Simulation summary

| Crystal | System | Functional | Remark | QTAIM charge of the Ti atom [e] | Total ligand charge by Bader partitioning [e] | Outward movement of the Ti atom [Å] | Smallest bond length linking the titanium atom to the surface [Å] | Number of remaining Ti–surface bonds |
|---|---|---|---|---|---|---|---|---|
| fluorinated anatase TiO2(101) (10.3 F nm⁻²) | top Ti atom (originally bonded to 4 O and 2 F) carrying 3 acac (the surface has 3 F fewer), 1.16 nm² cell | r²SCAN+rVV10 | a state may be metastable; crowded by its periodic images | 2.40 | -1.50 | 1.69 | 1.92 | 2 |